1. SnPt3Se8 (tin platinum selenide) (P-3m1, no. 164), neutral vacancy on the Se sublattice (site 1 of 4), 36-atom cell, from the pure elements: SCAN+rVV10 (remark: doubtful: it includes the strain energy of another functional's geometry) formation energy 2.21 eV
2. V2CS2 (P-3m1, no. 164): HSE06+D3(BJ) density of states within about 0.2 eV of the Fermi level 0.244 states/eV per atom
3. Ca2AgGaN (P21/m), (001) surface, 14.7 Å film: PET-MAD-S 1.6 (machine-learned potential) surface energy 0.56 J/m2
4. Ta2WTiC4 (tantalum tungsten titanium carbide) (I-4m2, no. 119), (100) face, 6.6 Å film: HSE06 hybrid DFT calculated band gap 0.00 eV
5. HfCrSi (hafnium chromium silicide) (Pnma, no. 62), Ta atom occupying a Hf lattice site, 1 in 8: DFT (PBEsol) substitution energy 0.48 eV
6. BaMg2Zn2Ge2 (barium magnesium zinc germanide) (R-3m, no. 166), Ga atom occupying a Ge lattice site, 1 in 8: PET-MAD-S 1.6 (machine-learned potential) substitution energy -0.03 eV
7. Ti2Ni2Al intermetallic (P4/mbm, no. 127), (100) face, 13.4 Å film: SevenNet-l3i5 (machine-learned potential) surface energy 1.84 J/m2
8. Ba2Ru7O18 (barium ruthenium oxide) (P-1, no. 2), Co atom occupying a Ru lattice site (site 3 of 4), 1 in 7: r2SCAN meta-GGA (remark: doubtful) density of states within about 0.4 eV of the Fermi level 0.310 states/eV per atom, spin polarisation near the Fermi level -10.91 %, net spin moment of the cell 5.032 μB, largest spin moment on one atom 1.451 μB